Simulation summary

formula  case  theory  remark  result
silanol-terminated SiO₂(101) in the α-cristobalite structure, αOH = 4.9 OH/nm² (single silanols only)  reaction O-SiH2I* + H2O + H2O → O-SiH2(OH)* + HI + H2O (co-reactant's ligand exchange; following O-H* + SiH2I2 → O-SiH2I* + HI; the grafted Si is bonded to one O of the surface), A = 1.63 nm² per surface cell  ωB97M-V//r2SCAN+rVV10  not checked against measurements  co-adsorption energy of the two molecules in the initial state, with negative values meaning binding -1.20 eV; reaction energy after desorption of the gaseous product, relative to the separated reactants -0.08 eV; reaction energy from separated reactants to separated products, best site found -0.45 eV; reaction energy ΔE, separated reactants → adsorbed products (before desorption) -1.09 eV; ΔE_des for release of both gas-phase products 1.01 eV
Si(110), with one H on each top Si atom  etch step (*Si)(*SiH)2SiH + H2O(g) + H2O(g) → (*Si)(*SiH)2Si(OH) + H2(g) + H2O(g) (H2O replacing H, with a second H2O as the proton's relay), 1.25 nm² cell  r2SCAN+rVV10  not checked against measurements  energy change on co-adsorbing the two unreacted molecules (negative means bound) -0.53 eV; relative energy of the separated products (separated reactants = 0) -0.62 eV; energy of the adsorbed products relative to the separated reactants -0.93 eV; ΔE_des for removal of both gas-phase products 0.31 eV
β-Si₃N₄(0001) terminated with 6.0 OH/nm² and 6.0 NH/nm²  etch step (*N)2(*NH)SiF + HF(g) + H2O(g) → (*N)(*NH)SiF2 + *NH + H2O(g) (HF breaking the Si-N back bond (to *N), with H2O as the proton's relay), surface area of 1.50 nm² per cell  r2SCAN+rVV10  not checked against measurements; the surface is metastable, as it has a lower form  total co-adsorption energy of the two molecules in the initial state, negative for binding -1.20 eV; ΔEr from isolated reactants to desorbed products -0.14 eV; overall reaction energy at the most favorable site found, separated reactants to separated products -0.30 eV; reaction energy before product desorption, relative to the separated reactants -0.68 eV